Simulation summary

Calculations on AuBiCa2 in Cmcm with GGA-PBE yield a computed band gap of 0.00 eV.